{"formula": "Ta2W (001)", "sg": "I4/mmm, #139", "case": "film 4.9 angstroms in thickness", "xc": "DFT (PBEsol)", "work function [eV]": 3.7}
{"formula": "Al3Cu2Ni2 (11-20)", "sg": "R3m, #160", "case": "film 6.7 angstroms in thickness", "xc": "DFT (r2SCAN)", "work function [eV]": 4.3}
{"formula": "HfZrVS6", "sg": "P312", "case": "sheet, 1 layer", "xc": "DFT (LDA)", "work function [eV]": 6.2}
{"formula": "PdSc2Zr (110)", "sg": "P4/mmm, #123", "case": "film 4.6 angstroms in thickness", "xc": "DFT (r2SCAN)", "work function [eV]": 3.3}
{"formula": "CoNbSi (001)", "sg": "P4/nmm, #129", "case": "film 12.3 angstroms in thickness", "xc": "TM", "work function [eV]": 3.4}
{"formula": "Al2MnPd (110)", "sg": "P4/mmm, #123", "case": "film 4.0 angstroms in thickness", "xc": "DFT (r2SCAN)", "work function [eV]": 4.6}
{"formula": "Ag3CuIn", "sg": "Pnma", "case": "(100) surface, 10.5 Å film", "xc": "DFT (PBEsol)", "work function [eV]": 4.4}
{"formula": "C2N2NbZr3 (11-20)", "sg": "R-3m, #166", "case": "film 4.8 angstroms in thickness", "xc": "DFT (r2SCAN)", "work function [eV]": 3.1}
{"formula": "PtS2Se2Ta", "sg": "Cm, #8", "case": "sheet, 2 layers thick", "xc": "DFT (LDA)", "remark": "doubtful", "work function [eV]": 5.0}
{"formula": "GeIrSr2 (010)", "sg": "Amm2, #38", "case": "film 11.8 angstroms in thickness", "xc": "hybrid DFT (HSE06)", "work function [eV]": 3.0}
{"formula": "Ag4Mg2Sr", "case": "(100) film, slab thickness of about 11 Å, surface indexed in the ordered cell", "xc": "DFT (r2SCAN)", "work function [eV]": 3.9}
{"formula": "La4Pd2Sn5 (110)", "sg": "C2/m, #12", "case": "film 4.3 angstroms in thickness", "xc": "SOGGA", "work function [eV]": 3.5}